Simulation summary

Crystal  Space group  Functional  Remark  Electron band mass [m₀]
CaPdF$_6$  No. 225  HSE  doubtful  1.62
half-Heusler TaPtGa  -  MS2  -  0.19
SnPbSi$_2$O$_8$  No. 10  GGA-PBEsol  -  0.23
Rb2CN2  C2/m  r²SCAN  -  0.60
Ca$_2$Zn$_2$Sb$_2$O  No. 194  AM05  -  0.27
Zn$_2$Si$_2$P$_2$SbAs  No. 5  r²SCAN  doubtful  0.26
SnSi$_3$O$_8$  No. 47  mBJ  -  0.40
Rb$_2$SnCl$_2$I$_4$  No. 12  r²SCAN  -  0.44